First-principles data

formula  symmetry  case  theory  remark  result  expt.
MgCd2STe2  Cm  (010) surface, 6.6 Å film  HISS+SOC  -  computed smallest direct gap 2.975 eV  -
magnesium orthosilicate  Cmc2₁  W at the Si position, 1 in 10  r2SCANh  doubtful: the run may have ended in a false, metastable or unconverged electronic or spin state  computed widest gap near the Fermi level 2.034 eV; computed gap between filled and empty levels 1.756 eV; net spin moment of the cell 2 μB; largest spin moment on one atom 0.971 μB  undoped Mg2SiO4 (forsterite, Pnma): optical gap 7.5 eV (single crystal, onset of absorption, possibly excitonic, band gap may be higher, optical transmission)
InGa4Bi  P6/mmm  (11-20) surface, 4.7 Å film  PET-OMat-S (machine-learned potential)  -  surface energy 0.34 J/m²  -
AlNaSe₂  C2/m  neutral Se-site vacancy (4-fold site), 32-atom cell, from the pure elements  DFT-LDA  doubtful: it includes the strain energy of another functional's geometry  formation energy 3.09 eV  -
Bi₂SSe₂  C2/m  -  r2SCAN+D3(BJ)  -  volume 28.0 Å³ per atom  -
In2Ga2Se3Te  Pm  sheet, 1 layer  vdW-DF  doubtful  ionization energy 6.04 eV  -
SnGe₂  Cm  Sb at the Sn position (next to 1 Ge and 3 Sn), 1 in 12  DFT (r2SCAN)  -  lattice constant a 15.73 Å; lattice constant b 4.228 Å; lattice constant c 10.05 Å; mean distance from the doped site to its 4 nearest neighbours 2.773 Å; change in volume per atom 0.380 %  -
WOBr₂I₂  C2/m  -  DFT-LDA  -  density of states within about 0.4 eV of the Fermi level 0.294 states/eV per atom  -
WMo2Ge3Si3  Cm  neutral Mo vacancy (next to 6 Ge and 4 Si), 27-atom cell  hybrid DFT (HSE06)  -  density of states within about 0.4 eV of the Fermi level 0.117 states/eV per atom  -
InYSe₂  R-3m  Sn at the Y position, 1 in 7  DFT (PBEsol)  -  computed widest gap near the Fermi level 0.443 eV; computed gap between filled and empty levels 0.000 eV  -
chalcopyrite cadmium germanium phosphide  I-42d  Nb at the Ge position, 1 in 8  BEEF-vdW  -  net spin moment of the cell 1 μB; largest spin moment on one atom 0.577 μB  -
IrRu₂Si₃(110) slab  P4/mmm  8.3 Å film  DFT (PBEsol)  -  computed band gap 0.00 eV  -